Calculated properties

We ran r²SCAN on Al2In4N5As (Cm) and found that its electronic DOS in a window of about ±0.4 eV centered on the Fermi energy is 0.066 states/eV per atom.
We ran r2SCAN+SOC on neutral interstitial H (H(i)) in InPdCa2 (P4/mmm) (32 atoms per supercell) and found that its electronic DOS in a window of about ±0.4 eV centered on the Fermi energy is 0.481 states/eV per atom.
We ran HSE on In5CuAg8 (P3m1) and found that its electronic DOS in a window of about ±0.4 eV centered on the Fermi energy is 0.253 states/eV per atom.
We ran GGA-PBEsol on substitutional In on the Ge site (InGe) (9-fold site) in Pd6BaGe4 (P-6m2) (1 out of 12) and found that its electronic DOS in a window of about ±0.4 eV centered on the Fermi energy is 0.426 states/eV per atom.
When NbZr2HfN4 (P2/m) is calculated with HSE12s, the electronic DOS in a window of about ±0.4 eV centered on the Fermi energy is 0.309 states/eV per atom.
When La2RuCo3 (P63/mmc) is calculated with GGA-PBEsol, the electronic DOS in a window of about ±0.4 eV centered on the Fermi energy is 1.359 states/eV per atom.
When a neutral Sb-on-Co antisite in Mn2CoSb (F-43m) (32-atom cell) is calculated with r²SCAN (remark: doubtful: the run may have ended in a false, metastable or unconverged electronic or spin state), the electronic DOS in a window of about ±0.4 eV centered on the Fermi energy is 0.695 states/eV per atom, the spin polarisation in the vicinity of the Fermi level is -35.41 %, the total spin moment ms of the cell is 57.02 μ_B and the maximum local spin moment is 3.635 μ_B.
When substitutional In on the Pb site (InPb) in PbPdLa (P31m) (1 out of 9) is calculated with vdW-DF2, the electronic DOS in a window of about ±0.4 eV centered on the Fermi energy is 0.482 states/eV per atom.
We ran r2SCAN+rVV10 on In5PtY3 (P31m) and found that its electronic DOS in a window of about ±0.4 eV centered on the Fermi energy is 0.276 states/eV per atom.
When substitutional vanadium on the Mo site (site 3 of 4) in Mo4TaSe10 (P1) (1 out of 8) is calculated with r2SCAN+D3(BJ), the electronic DOS in a window of about ±0.4 eV centered on the Fermi energy is 0.347 states/eV per atom, the spin polarisation in the vicinity of the Fermi level is 6.35 %, the total spin moment ms of the cell is 1.138 μ_B and the maximum local spin moment is 1.055 μ_B.
We ran HSE on substitutional Ga on the Ge site (GaGe) in Cu3Ca2Ge (P63/mmc) (1 out of 6) and found that its electronic DOS in a window of about ±0.4 eV centered on the Fermi energy is 0.322 states/eV per atom.
When substitutional Ga on the In site (GaIn) in fluorite-type In2Pt (x_Ga = 6.25%) is calculated with r2SCAN+rVV10, the electronic DOS in a window of about ±0.4 eV centered on the Fermi energy is 0.399 states/eV per atom.
We ran HSE on substitutional Hf on the Sc site (HfSc) (site 1 of 4) in In2ZrSc9 (P4/mmm) (1 out of 18) and found that its electronic DOS in a window of about ±0.4 eV centered on the Fermi energy is 0.960 states/eV per atom.
When Zr substituting for Au in Nb3Au (Pm-3n) (25% Zr) is calculated with MGGAC, the electronic DOS in a window of about ±0.4 eV centered on the Fermi energy is 1.040 states/eV per atom.
When a neutral V vacancy in VOs (Pm-3m) (32-atom cell) is calculated with r²SCAN, the electronic DOS in a window of about ±0.4 eV centered on the Fermi energy is 1.012 states/eV per atom.
We ran DFT-LDA on Ta7YSe4 (C2/m) (dopants close together) and found that its electronic DOS in a window of about ±0.4 eV centered on the Fermi energy is 0.611 states/eV per atom.
When substitutional Zr on the Sr site (ZrSr) in RhRuSrP2 (I-4m2) (1 out of 5) is calculated with HSE, the electronic DOS in a window of about ±0.4 eV centered on the Fermi energy is 0.316 states/eV per atom.
When substitutional Fe on the Mo site (FeMo) in Mo2Nb3 (I4/mmm) (1 out of 10) is calculated with AM05, the electronic DOS in a window of about ±0.4 eV centered on the Fermi energy is 0.740 states/eV per atom.
We ran GGA-PBEsol on RhTa3 (Pm-3n) and found that its electronic DOS in a window of about ±0.4 eV centered on the Fermi energy is 0.668 states/eV per atom.
When AgPt9Fe2 (P4/mmm) is calculated with r²SCAN, the electronic DOS in a window of about ±0.4 eV centered on the Fermi energy is 0.728 states/eV per atom, the spin polarisation in the vicinity of the Fermi level is -10.19 % and the maximum local spin moment is 3.574 μ_B.
When a neutral Al interstitial (Al(i)) in AlNb4C2As (P-6m2) (32 atoms per supercell) is calculated with DFT-LDA, the electronic DOS in a window of about ±0.4 eV centered on the Fermi energy is 0.396 states/eV per atom.
When AlPtRhMg (F-43m) is calculated with HSE, the electronic DOS in a window of about ±0.4 eV centered on the Fermi energy is 0.301 states/eV per atom.
When a substitutional Zn dopant (ZnAg) (site 2 of 2) in 4H hexagonal silver (1 out of 36) is calculated with GGA-PBEsol, the electronic DOS in a window of about ±0.4 eV centered on the Fermi energy is 0.261 states/eV per atom.
We ran optPBE-vdW on substitutional Ge on the Si site (GeSi) (site 2 of 3) in CoSi4 (P3121) (1 out of 24) and found that its electronic DOS in a window of about ±0.4 eV centered on the Fermi energy is 0.228 states/eV per atom.